Simulation summary

Q: What does r2SCAN give for C(S)-Cl(S) in molybdenite (MoS₂) [P6₃/mmc] (2H polytype, at the measured lattice, charge +1, C3v symmetry, local vibrational mode: the 2nd highest of 2, 2-fold degenerate)?
A: The mode kinetic energy fraction on the defect C is 0.93.

Q: What does r2SCAN give for Al(La)-Zr(La) in A-type La₂O₃ (charge -1, C1 symmetry, local vibrational mode: the highest of 4 found about its light atoms, mainly a stretch of O-Al)?
A: The mode kinetic energy fraction on O at 1.77 Å from the defect's Al is 0.56, the mode kinetic energy fraction on the defect Al is 0.37, the mode kinetic energy fraction on O at 1.82 Å from the defect's Al is 0.03, the mode kinetic energy fraction on O at 1.78 Å from the defect's Al is 0.02 and the angle between the c axis and the displacement of the defect Al atom is 87 deg.

Q: What does r2SCAN give for Al(Zn)-Cu(Zn) in ZnO (charge 0, C1 symmetry, local vibrational mode: the 2nd highest of 7, mainly a stretch of O-Al) (remark: the structure may be metastable in r2SCAN)?
A: The mode kinetic energy fraction on O at 1.79 Å from the defect's Al is 0.41, the mode kinetic energy fraction on the defect Al is 0.38, the fraction of the mode's kinetic energy on an O atom 1.80 Å from the defect's Al (larger fraction of 2 such atoms) is 0.10, the mode kinetic energy fraction on O at 1.80 Å from the defect Al atom (lower value of 2 such neighbors) is 0.04 and the angle between the c axis and the displacement of the defect Al atom is 66 deg.

Q: What does r2SCAN give for As(N)-P(N) in GaN (charge 0, C1 symmetry, local vibrational mode: the 2nd highest of 3, in a phonon gap)?
A: The mode kinetic energy fraction on the defect P is 0.74, the mode KE fraction on one Ga (2.21 Å from defect P) is 0.10, the mode KE fraction on one Ga (2.20 Å from defect P) is 0.10 and the angle between the c axis and the displacement of the defect P atom is 33 deg.

Q: What does r2SCAN give for Ge(Y)-Hᵢ in bixbyite Y₂O₃ (charge +2, C1 symmetry, local vibrational mode: the 2nd highest of 3 found about its light atoms, a bend or wag of H across its bond to O)?
A: The mode kinetic energy fraction on the defect H is 0.92, the mode kinetic energy fraction on O at 0.99 Å from the defect's H is 0.05 and the angle of the mode eigenvector to a ⟨100⟩ axis at the defect's hydrogen atom is 23 deg.

Task: estimate the r2SCAN result for Be on In's site next to P on In's site in zinc-blende InP [F-43m] (charge 0, Cs symmetry, local vibrational mode: the 13th highest of 13 found about its light atoms, mainly a stretch of P-P, in a phonon gap) (remark: further local modes may be missing).
Answer: fractional contribution of a nearby indium atom to the kinetic energy of the mode (lesser of 2 such contributions) 0.02 and angle of the mode eigenvector to a ⟨111⟩ axis at the defect's phosphorus atom 23 deg

Q: What does r2SCAN give for O(P)-Si(Ga) in GaP (charge 0, Cs symmetry, local vibrational mode: the 3rd highest of 6)?
A: The mode kinetic energy fraction on the defect Si is 0.40, the mode KE fraction on one P at 2.27 Å from defect Si (higher of 2 values) is 0.22, the fraction of the mode's kinetic energy on a P atom 2.27 Å from the defect's Si atom (smaller fraction of 2 such atoms) is 0.22, the mode kinetic energy fraction on the defect O is 0.07, the mode KE fraction on one P (2.38 Å from defect Si) is 0.03 and the angle of the mode eigenvector to a ⟨100⟩ axis at the defect's silicon atom is 7 deg.

Q: What does r2SCAN give for Si(Hf)-Oᵢ in HfZrO₄ [Pc] (polar orthorhombic phase, Hf and Zr in alternate (001) planes, charge +2, at a 4-fold site of O, C1 symmetry, local vibrational mode: the 3rd highest of 5, mainly a stretch of O-O)?
A: The kinetic-energy weight of the mode on the defect O more distant from its closest O is 0.49 and the fractional contribution to the kinetic energy of the mode from one oxygen atom located 1.47 Å from the defect oxygen is 0.49.

Task: estimate the r2SCAN result for Al(Zn)-Hᵢ in ZnTe (charge 0, C3v symmetry, local vibrational mode: the highest of 3, mainly a stretch of Al-H).
Answer: mode kinetic energy fraction on the defect H 0.97, mode kinetic energy fraction on the defect Al 0.03 and angle of the mode eigenvector to a ⟨111⟩ axis at the defect's hydrogen atom 0 deg

Q: What does r2SCAN give for Al(Si)-Cᵢ in 4H-SiC (4H polytype, charge +3, Cs symmetry, local vibrational mode: the 3rd highest of 7 found about its light atoms) (remark: further local modes may be missing; may lie within the host's longitudinal optical band)?
A: The mode KE fraction on one C at 1.87 Å from defect Al (higher of 2 values) is 0.30, the fraction of the mode's kinetic energy on a C atom 1.87 Å from the defect's Al atom (smaller fraction of 2 such atoms) is 0.30 and the mode kinetic energy fraction on the defect Al is 0.13.

Q: What does r2SCAN give for Ba(Hf)-S(O) in m-HfO₂ (charge +4, at a 3-fold site of O, C1 symmetry, local vibrational mode: the highest of 3, mainly a stretch of O-S)?
A: The mode kinetic energy fraction on O at 1.54 Å from the defect's S is 0.59 and the mode kinetic energy fraction on the defect S is 0.34.

Q: What does r2SCAN give for S(O)-Zn(Ga) in monoclinic Ga₂O₃ (charge +3, at a 6-fold site of Ga and a 4-fold site of O, C1 but nearly Cs symmetry, local vibrational mode: the 2nd highest of 2, an asymmetric O-S-O stretch)?
A: The fraction of the mode's kinetic energy on an O atom 1.58 Å from the defect's S (larger fraction of 2 such atoms) is 0.39, the mode kinetic energy fraction on the defect S is 0.33 and the mode kinetic energy fraction on O at 1.58 Å from the defect S atom (lower value of 2 such neighbors) is 0.20.